{"formula": "the gas-phase ligand exchange MoOF4 + SiH(CH3)3 → MoH(O)F3 + SiF(CH3)3", "xc": "PBE0-D3(BJ)//ωB97X-D3(BJ)", "remark": "not checked against measurements", "ΔH of reaction at 298 K [kJ mol⁻¹]": -38.3}
{"formula": "Mo(c-C(CHCH3)CHCHCHCHCH)* → Mo* + c-C(CHCH3)CHCHCHCHCH* on Mo(111)", "xc": "harmonic transition-state theory on RPBE//rev-vdW-DF2", "remark": "a much lower path may exist; an earlier saddle may be higher; no saddle, and the path may rise further", "log10(kf/s⁻¹) at 200 °C": -4.1, "log10(kf/s⁻¹) at 300 °C": -1.2, "log10(kf/s⁻¹) at 400 °C": 0.9, "log10 kb (s⁻¹ per site, unit coverages) at 300 °C": 4.6}
{"formula": "antipolar Pbca-ZrO2 with 6.25% of the host cations replaced by gadolinium and 6.25% by niobium", "case": "fully relaxed, single Zr28Gd2Nb2O64 SQS", "xc": "r²SCAN+rVV10", "average QTAIM atomic charge of Gd [e]": 2.21, "average QTAIM atomic charge of Zr [e]": 2.69, "average QTAIM atomic charge of Nb [e]": 2.88, "average QTAIM atomic charge of O [e]": -1.33}
{"formula": "polar orthorhombic (Pca2_1) Hf0.5Zr0.5O2, La on 6.25% of cation sites, Ga on 6.25% of cation sites, compensating O vacancies on 3.12% of O sites", "case": "stress-free, one Hf14Zr14La2Ga2O62 SQS, monodomain, 1 = long axis, 3 = polarization direction with fluorite as the nonpolar reference", "xc": "HSE06", "remark": "not checked against measurements", "piezoelectric constant e33 [C m⁻²]": -1.16, "piezoelectric constant e31 [C m⁻²]": -1.48, "piezoelectric constant e32 [C m⁻²]": -1.45, "piezoelectric constant e15 [C m⁻²]": -0.25, "piezoelectric constant e24 [C m⁻²]": 0.37}
{"formula": "tetragonal hafnium oxide", "case": "B incorporated on the Hf sublattice, optimal growth conditions for doping, B at -4.87 eV and Hf at -9.07 eV on a chemical-potential scale where the pure elements are 0", "xc": "r²SCAN with HSE06 band edges", "remark": "not checked against measurements", "E_f(q = +3, EF = E_VBM) [eV]": -1.31, "E_f(q = +2, EF = E_VBM) [eV]": -0.07, "E_f(q = -1, EF = E_VBM) [eV]": 4.59, "E_form (EF at midgap) [eV]": 1.41}
{"formula": "Si(100)-(2×1), with one NH2 and one H on each dimer, and every NH2 on the same side of the row", "case": "aniline adsorbed, 1.18 nm² cell", "xc": "transition-state theory on HSE06-D3(BJ)//r²SCAN+rVV10", "remark": "not checked against measurements", "Arrhenius activation energy for molecular desorption (250 °C) [eV]": 0.62, "150 °C rate constant for desorption as the intact molecule, as log10(k/s⁻¹)": 9.4, "250 °C rate constant for desorption as the intact molecule, as log10(k/s⁻¹)": 10.9, "350 °C rate constant for desorption as the intact molecule, as log10(k/s⁻¹)": 11.8, "450 °C rate constant for desorption as the intact molecule, as log10(k/s⁻¹)": 12.5}
{"formula": "Si–Si bond rupture on H₂O attack in aqueous medium (silicon represented by the cluster SiH(SiH3)(OH)–SiH3)", "case": "neat H₂O, 3 added explicit H₂O, direct route other than the lowest-lying one located, no intermediate adduct", "xc": "r²SCAN-D4/SMD//B3LYP-D4", "remark": "this method missed its lab check", "overall free-energy barrier ΔG‡ (25 °C, largest climb from the reactants or any earlier minimum) [kJ mol⁻¹]": 102.6}
{"formula": "the reaction CHNH* → HCN* + H* on Si-terminated HfSi(210) (axes b < c < a)", "xc": "r²SCAN+rVV10//rev-vdW-DF2", "remark": "not checked against measurements", "reaction energy with each species adsorbed separately [eV]": 0.20}
{"formula": "adsorbed CCHCHCCHC on Ni(111)", "xc": "r²SCAN+rVV10//rev-vdW-DF2", "remark": "the same calculation in rev-vdW-DF2 missed its lab check", "formation energy relative to CH4(g) and H2(g) [eV]": 8.15}
{"formula": "AlB4Lu", "sg": "Cmmm, #65", "case": "DFT-r2SCAN optimised structure, c0 < a0 < b0", "xc": "r²SCAN with spin–orbit coupling + Boltzmann transport with a constant mean free path", "remark": "the same calculation in r2SCAN missed its lab check; so anisotropic that a polycrystal's value can lie far from the mean", "ordinary low-field Hall coefficient RH for B ∥ a at 295 K (negative for electrons) [×10⁻¹⁰ m³/C]": -4.06, "ordinary Hall coefficient R0 at 295 K in a weak field parallel to b (negative for electron-like carriers) [×10⁻¹⁰ m³/C]": 3.92, "weak-field ordinary Hall constant at 295 K for a c-axis field (positive if hole-like) [×10⁻¹⁰ m³/C]": -3.06, "low-field ordinary Hall constant at 295 K, averaged over field directions (positive if hole-like) [×10⁻¹⁰ m³/C]": -1.06}
{"formula": "aqueous conversion of [MoO2(H3SiO4)2(OH)]⁻ (trigonal bipyramidal, singlet, ligand bound by 2 O, protonated at O ×6) to [MoO2(H2SiO4)(H3SiO4)]⁻ (trigonal bipyramidal, singlet, ligand bound by 3 O, protonated at O ×5)", "case": "balanced by liquid water; ligand, in any protonation state: silicate", "xc": "ωB97M-V/SMD//B3LYP-D4 with no outer waters", "remark": "not checked against measurements", "Gibbs energy change under standard-state conditions at 25 °C [kJ mol⁻¹]": -3.7}
{"formula": "the gas-phase dissociative electron attachment e⁻ + Ga(O2CH) → Ga + O2CH⁻", "xc": "ωB97M-V//ωB97X-D3(BJ)", "remark": "not checked against measurements", "thermochemical threshold Eth(0 K) [eV]": 1.32}
{"formula": "an O vacancy in a stack of amorphous Al2O3 between W(110) electrodes with 6.2 more O per nm²", "case": "7.5 Å from the electrode's outer plane at interface 1, in the amorphous Al2O3, at a site bonded to 3 Al, 8.8×10¹³ per cm²", "xc": "LAK", "remark": "one site in one model; unstable Bader basins", "number of electrons transferred from the defect to the electrode (Bader)": 1.02}
{"formula": "cubic diamond (carbon)", "case": "O at an interstitial site, defect conc. 1E20/cm³, charge 0", "xc": "r²SCAN + T-matrix and Boltzmann transport", "remark": "this method missed its lab check; rough, as an atom is too loosely held to be harmonic", "phonon thermal conductivity at 300 K including only the defect's force-constant perturbation and not its mass [W/(m K)]": 925}
{"formula": "zirconium diboride", "sg": "P6/mmm, #191", "case": "AlB2 structure, sheared on the (0001) plane in the [2-1-10] direction, all other stresses zero", "xc": "r2SCAN", "ΔV/V0 at shear strain γ = 1.4% [%]": 0.0, "ΔV/V0 at shear strain γ = 3.5% [%]": 0.1, "ΔV/V0 at shear strain γ = 7% [%]": 0.6, "ΔV/V0 at shear strain γ = 10.5% [%]": 1.2, "ΔV/V0 at shear strain γ = 14% [%]": 2.2, "ΔV/V0 at shear strain γ = 17.5% [%]": 3.3}
{"formula": "gas-phase dissociative electron attachment e⁻ + RuCpCl(CO)2 → RuCp(CO)2 + Cl⁻", "xc": "r²SCAN-D4//ωB97X-D3(BJ)", "remark": "not checked against measurements", "thermochemical threshold Eth(0 K) [eV]": -0.26}
{"formula": "bare Al(111)", "case": "C atom (bonded to H and 2 C; one of 3 alike) of intact adsorbed pyridine, coverage 0.91 per nm²", "xc": "r²SCAN ΔSCF on r²SCAN+rVV10 geometries", "remark": "not checked against measurements", "initial-state part of the C 1s shift (relative to C bonded to H and 2 C in gaseous pyridine, 1.39 and 1.39 Å from its heavy neighbours, after adding the adsorbate-free surface's work function) [eV]": 1.47}
{"formula": "clean NiSi(010) surface (indexed in Pnma with b as the shortest axis)", "case": "surface Si atom (bonded to 4 Ni, and to O of the adsorbate; 0.1 Å above the adsorbate-free surface's top heavy atom) beside intact adsorbed W(CO)6, coverage 0.89 × 10¹⁴ cm⁻²", "xc": "r²SCAN ΔSCF on r²SCAN+rVV10 geometries", "remark": "its lab check passed, but had no case like this; the thin slab distorts; the surface is metastable, as it has a lower form; a bond of the surface opens", "Si 2p3/2 core-level binding energy (CLBE, Fermi-level reference, aligned to one measured peak) [eV]": 99.73, "Si 2p3/2 CLS relative to the substrate component [eV]": 0.16, "Si 2p3/2 BE shift from the substrate line (initial-state part only) [eV]": 0.17, "final-state component of the Si 2p3/2 CLS (referenced to the substrate line) [eV]": -0.01}
{"formula": "wurtzite ZnO", "sg": "P63mc", "case": "F on O's site next to Li on Zn's site, in its lowest form at each charge", "xc": "DD-r²SCAN", "remark": "not checked against measurements", "relaxation volume of the defect with charge 0 [Å3]": 0.1, "strain derivative of the formation energy in charge state 0 under tensile biaxial strain in the (001) plane [meV/%]": -11, "dE_f/dε for uniaxial stress ∥ [100] (ε > 0 in tension, q = 0, min. over orientations) [meV/%]": -5, "strain derivative of the defect formation energy for uniaxial stress along [100] (tensile strain positive), charge state 0, maximum over defect orientations [meV/%]": 2}
{"formula": "bare W(110) slab", "case": "tetrakis(ethylmethylamido)hafnium adsorbed on a full inhibitor layer of aniline (bound by aniline → C6H6N* + ½ H2; 2.0 per nm²), simulation cell cross-section 1.48 nm²", "xc": "optB88-vdW//r²SCAN+rVV10", "remark": "not checked against measurements", "E_ads of the molecule (negative = bound) [eV]": -1.29}
{"formula": "parallel-stacked BN bilayer with the top-layer anions directly above the bottom-layer cations", "case": "stacking read from the bottom up, capitals denote anions, perpendicular displacement field D/ε0, positive from bottom to top, ions clamped", "xc": "HSE06 on r²SCAN+rVV10 geometries", "remark": "not checked against measurements", "out-of-plane electronic polarisability per unit area over ε_0 (gradient of the potential step against field) [Å]": 4.04}
{"formula": "splitting of surface-bound SiH2SiH2 into 2 surface-bound SiH2 fragments on silicon-terminated CoSi2(111)", "xc": "harmonic transition-state theory on r²SCAN+rVV10//rev-vdW-DF2", "remark": "the same calculation in rev-vdW-DF2 missed its lab check on barriers; no saddle was found on the path", "log10 kb (s⁻¹ per site, unit coverages) at 300 °C": 12.1}
{"formula": "amorphous SiO2 with 4.1 OH per nm²", "case": "band of the symmetric Si-O stretch of O bonded to C and Si (mixed with the skeletal bend at Si bonded to C and three O; Si-C stretch of CH2 bonded to C and Si; one mode per cell) at the reacting site after the step O-H* + Si(nPr)(OMe)3 → O-Si(nPr)(OMe)2* + MeOH, 1.5 nm² cell", "xc": "PBEsol", "remark": "one small patch, and a learned potential made the glass; the product may have lower forms", "mean bond length ⟨r⟩ of the stretching bonds [Å]": 1.655}
{"formula": "gas-phase DI channel e⁻ + CrO2Br → 2e⁻ + CrOBr⁺ + O", "xc": "ωB97M-V//ωB97X-D3(BJ)", "remark": "not checked against measurements; unsure, as CCSD(T) disagrees; a ground state's spin is unsure", "thermochemical threshold Eth(0 K) [eV]": 13.36}
{"formula": "a-InGaZnO4 (cooling rate 270 K/ps)", "case": "O atom (bonded to 2 In and 1 Zn; to 3 In and 1 Zn without the defect; 2.70 Å from the defect) at an O vacancy holding one H (charge -1; as H on metal; the missing O was bonded to 2 In, 1 Ga and 1 Zn; nearest metals Zn at 1.8 Å, In at 1.8 Å, Ga at 1.9 Å, In at 2.7 Å and Ga at 3.3 Å)", "xc": "HSE06 on r²SCAN geometries", "remark": "such values missed their lab check; a learned potential made the glass; it may ionize in a larger cell; metals trap two of the electrons, and in HSE06 such forms are almost never as stable as charge +1; includes a lasting rearrangement of the glass; the sign means little, as η is near 1", "nuclear quadrupole coupling constant C_Q of ¹⁷O [MHz]": 4.58}
{"formula": "β-gallium oxide", "sg": "C2/m, #12", "case": "complex formed by F incorporated on the O sublattice and N incorporated on the O sublattice, charge +1, spin 1/2, on the O site with 3 Ga at a mean 1.91 Å and the O site with 3 Ga at a mean 1.87 Å, about C1 symmetry, nucleus: Ga with 3 O at 1.83 to 1.86 Å and 1 N at 1.90 Å, 1.9 Å from the atom with the most spin", "xc": "DD-PBE0 on HSE06 geometries", "remark": "the isotropic part lacks core polarization", "⁶⁹Ga isotropic hyperfine coupling [MHz]": -119, "dipolar hyperfine coupling T(⁶⁹Ga) (A∥ = A_iso + 2T) [MHz]": 2.77}
{"formula": "interstitial nitrogen within the layer of free-standing single-layer 2H-MoTe2", "xc": "rev-vdW-DF2", "remark": "the same atoms are lower as another defect; not checked against measurements", "E_form (neutral, from N2 gas) [eV]": 1.83}
{"formula": "the first intermediate in the aqueous cleavage of the Ge-Ge bond of GeH2(GeH3)-GeH3 (a cluster model of germanium) by HF2⁻ with NH4⁺", "case": "3 further explicit waters, etchant at 1 mol/L, its parts already together, direct path with no adduct; at this point: with the bond broken and a new group on the center", "xc": "B3LYP-D4/C-PCM", "Ge–Ge distance to the leaving group [Å]": 3.562, "length of the new Ge-F bond [Å]": 1.898, "angle between the newly formed bond and the leaving-group bond [deg]": 162}
{"formula": "H-covered GaP(001)-2×2", "case": "reaction PH3(g) + H* → PH2* + H2(g) (exchange with a surface group; the molecule's H atom bonds to the surface group's H atom, and the rest of the molecule stays on the surface) at a surface P atom, one H on each dimer, 1.18 nm² cell", "xc": "HSE06-D3(BJ)//r²SCAN+rVV10", "remark": "not checked against measurements", "activation energy from the adsorbed state [eV]": 2.06, "ΔE‡ measured from the infinitely separated reactants [eV]": 1.62, "reverse barrier from the adsorbed products [eV]": 1.36, "ΔE‡_overall, largest rise from any state to a subsequent one, desorption step included [eV]": 2.06}
{"formula": "nickel disilicide", "case": "(553) facet, fluorite structure, unreconstructed, terrace ending in a whole Si-Ni-Si layer, vicinal to (111), third lowest-energy edge termination in PBEsol at midway chemical potentials, whose least coordinated atom is Si with 4 neighbours, with 1 more Si atom per period than the crystal and its terraces would have", "xc": "LDA on rescaled PBEsol geometries", "remark": "not checked against measurements", "work function Φ [eV]": 4.95}
{"formula": "reaction H2* → 2 H* on Al/Ni-terminated NiAl(110) precovered with 7.5 Al(CH3) per nm²", "case": "cell cross-section 0.94 nm^2", "xc": "rev-vdW-DF2", "remark": "the layer rearranges into a higher form than its reference, and a lower one may exist; a lower path, on which other bonds change too, may exist; DFT didn't follow the whole path", "breaking H–H bond length in the transition state [Å]": 1.27, "transition-state imaginary-mode wavenumber with immobile slab atoms, sign dropped [cm⁻¹]": 902, "net Bader charge of the adsorbate at the transition state [e]": -0.29, "E_ZPE(TS) − E_ZPE(IS) [eV]": -0.01}
{"formula": "amorphous Si2N2O surface bearing 1.7 NH2 groups, 3.4 OH groups and 3.4 NH groups per square nanometer", "case": "etch step (*NH)2(*O)SiF + HF(g) + HF(g) → (*NH)(*O)SiF2 + *NH2 + HF(g) (HF breaking the Si-N back bond, with a second HF as the proton's relay), Si center with initial d(Si–F) = 1.59 Å, d(Si–O) = 1.64 Å and d(Si–N) = 1.69, 1.71 Å, breaking the 1.71 Å bond, cell area 1.18 nm²", "xc": "r²SCAN+rVV10", "remark": "one patch of a glass that a learned potential made; one site of one small amorphous model; the saddle covers only a later part of the step; the saddle covers only part of the step; the surface is metastable, as it has a lower form", "transition-state shift in the cell's outward dipole moment, referenced to the surface before the step [e Å]": -0.47, "Hirshfeld charge of the reacting N in the TS [e]": -0.19, "Hirshfeld charge of the reacting Si in the TS [e]": 0.55}